intermediate complex in the ligand exchange GaH(CH3)2 + BH3 → GaH2(CH3) + BH2CH3 in the gas phase, singlet state, old and new bonds both present / PBE0-D3(BJ)//ωB97X-D3(BJ) (remark: not checked against measurements) / H(298 K) − ΣH(free reactants, 298 K): -125.2 kJ/mol
reactant complex of the gas-phase reaction MoH2Cp2 + Si(OOH)(OSiH3)3 → MoH(OOSi(OSiH3)3)Cp2 + H2, singlet; second reactant: a molecular model of a hydroperoxide; surface modeled: silica / ωB97M-V//ωB97X-D3(BJ) (remark: not checked against measurements) / H(298 K) − ΣH(free reactants, 298 K): -55.8 kJ/mol
entrance-channel complex of the gas-phase ZnCl2 + SiH(CH3)3 → ZnHCl + SiCl(CH3)3 exchange reaction, in the singlet electronic state / ωB97M-V//ωB97X-D3(BJ) (remark: not checked against measurements) / H(298 K) − ΣH(free reactants, 298 K): -32.9 kJ/mol
intermediate complex in the ligand exchange WHF5 + BH3 → WH2F4 + BH2F in the gas phase, singlet state, old and new bonds both present / PBE0-D3(BJ)//ωB97X-D3(BJ) (remark: not checked against measurements) / H(298 K) − ΣH(free reactants, 298 K): -113.2 kJ/mol
InF3·CH3C(O)OH adduct preceding gas-phase protolysis to In(CH3C(O)O)F2 and HF, in the singlet electronic state / PW6B95-D3(BJ)//ωB97X-D3(BJ) (remark: not checked against measurements) / H(298 K) − ΣH(free reactants, 298 K): -145.7 kJ/mol
entrance-channel complex of the gas-phase MoH(O)2Br + BH3 → MoH2(O)2 + BH2Br exchange reaction, in the singlet electronic state / PW6B95-D3(BJ)//ωB97X-D3(BJ) (remark: not checked against measurements) / H(298 K) − ΣH(free reactants, 298 K): -150.9 kJ/mol
reactant complex of the gas-phase abstraction Co(tmeda)Cl2 + NH2 → Co(CH3N(CH3)CH2CHN(CH3)CH3)Cl2 + NH3, triplet; tmeda: tetramethylethylenediamine / PW6B95-D3(BJ)//ωB97X-D3(BJ) (remark: not checked against measurements; spin-contaminated) / H(298 K) − ΣH(free reactants, 298 K): -39.3 kJ/mol
reactant complex of the gas-phase oxygen transfer Rh(hfac)(CO) + N2O → RhO(hfac)(CO) + N2, singlet; hfac: hexafluoroacetylacetonate / r²SCAN-D4//ωB97X-D3(BJ) (remark: not checked against measurements) / H(298 K) − ΣH(free reactants, 298 K): -118.1 kJ/mol
reactant complex of the gas-phase ligand exchange RhCl3 + Al(N(CH3)2)3 → Rh(N(CH3)2)Cl2 + Al(N(CH3)2)2Cl, in the singlet electronic state / PW6B95-D3(BJ)//ωB97X-D3(BJ) (remark: not checked against measurements; a ground state's spin is unsure) / H(298 K) − ΣH(free reactants, 298 K): -145.2 kJ/mol
the reactant complex of the gas-phase protolysis Al(CH3)2Cl + (CH3)2NNH2 → Al(CH3N(CH3)NH)(CH3)Cl + CH4, singlet / PBE0-D3(BJ)//ωB97X-D3(BJ) (remark: not checked against measurements) / H(298 K) − ΣH(free reactants, 298 K): -130.3 kJ/mol
product complex of the gas-phase reaction Hf(CH3)2Cp2 + SiH(NH2)3 → HfH(CH3)2Cp + Si(NH2)3(cyclo[CHCHCHCHCH]), singlet; second reactant: a molecular model of a hydride on nitride; surface modeled: silicon nitride / ωB97M-V//ωB97X-D3(BJ) (remark: not checked against measurements) / H(298 K) − ΣH(free reactants, 298 K): 75.7 kJ/mol
intermediate complex in the ligand exchange Al(C2H5)2F + Zn(C2H5)2 → Al(C2H5)3 + Zn(C2H5)F in the gas phase, S = 0, old bonds retained and new bonds formed, not on the reaction path / PW6B95-D3(BJ)//ωB97X-D3(BJ) (remark: not checked against measurements) / H(298 K) − ΣH(free reactants, 298 K): -69.8 kJ/mol
the reactant complex of the gas-phase ligand exchange TaBr5 + SiH2I2 → TaBr4I + SiH2BrI, singlet / r²SCAN-D4//ωB97X-D3(BJ) (remark: not checked against measurements) / H(298 K) − ΣH(free reactants, 298 K): -7.3 kJ/mol
intermediate complex in the ligand exchange Ga(C2H5)2(CH3) + Al(CH3)3 → Ga(C2H5)(CH3)2 + Al(C2H5)(CH3)2 in the gas phase, singlet state, old and new bonds both present / r²SCAN-D4//ωB97X-D3(BJ) (remark: not checked against measurements) / H(298 K) − ΣH(free reactants, 298 K): -69.3 kJ/mol
intermediate structure in the gas-phase conversion of Ru(CH2CHCH2)2 and N2H4 into Ru(CH2CHCH2)2(NH2)2 by oxidative addition, singlet state, old and new bonds both present / ωB97M-V//ωB97X-D3(BJ) (remark: not checked against measurements) / H(298 K) − ΣH(free reactants, 298 K): -93.8 kJ/mol
reactant complex of the gas-phase ligand exchange Cu(acac)2 + AlI3 → Cu(acac)I + Al(acac)I2, doublet; acac: acetylacetonate / PBE0-D3(BJ)//ωB97X-D3(BJ) (remark: not checked against measurements) / H(298 K) − ΣH(free reactants, 298 K): -153.0 kJ/mol